formula, symmetry, system, method, remark, isotropic ²⁹Si hyperfine coupling a [MHz], axial ²⁹Si hyperfine coupling b (A∥ = a + 2b) [MHz]
β-Si3N4, P63/m, "interstitial Ta, charge 0, spin 1/2, about S6 symmetry, nucleus: Si with 4 N at 1.73 to 1.74 Å, 5.76 Å from the atom with the most spin, mean of 6 alike", DFT-HSE06, the isotropic part lacks core polarization, 0.60, -0.09
zircon-type HfSiO4, -, "Si on the Hf site, charge +1, spin 1/2, about C1 symmetry, nucleus: Si with 5 O at 1.74 to 1.87 Å and 1 Si at 2.54 Å, part of the defect, 3.05 Å from the atom with the most spin", PBEsol on HSE06 geometries, "a lower, rearranged state exists; the isotropic part lacks core polarization", 1.32, -0.25
diamond cubic Si, Fd-3m, "Ge–C complex (Ge_Si–C_i), charge -1, spin 1/2, about Cs symmetry, nucleus: Si with 4 Si at 2.36 to 2.43 Å, 5.72 Å from the atom with the most spin", DD-PBE0 on HSE06 geometries, the isotropic part lacks core polarization, -68.7, -3.53
3C-SiC, -, "vacancy on the C sublattice, 3C polytype, charge +1, spin 1/2, about Cs symmetry, nucleus: Si with 3 C at 1.86 to 1.90 Å, 3.22 Å from the atom with the most spin, mean of 2 alike", PBEsol on HSE06 geometries, not a gapped ground state in this method; the isotropic part lacks core polarization, -48.2, -6.52
low quartz (SiO2), -, "B–Cu complex (B_Si–Cu_i), charge -1, spin 1/2, about C2 symmetry, nucleus: Si with 4 O at 1.65 to 1.71 Å and 1 Cu at 2.34 Å, 2.34 Å from the atom with the most spin", DD-PBE0 on HSE06 geometries, this charge is never the stable one; the isotropic part lacks core polarization, -346, -24.4
sinoite (Si2N2O), -, "substitutional Ti impurity at the Si site, charge -1, spin 1/2, about C1 symmetry, nucleus: Si with 1 O at 1.64 Å and 3 N at 1.67 to 1.75 Å, 2.99 Å from the atom with the most spin", r2SCAN on HSE06 geometries, the isotropic part lacks core polarization, -24.1, -1.00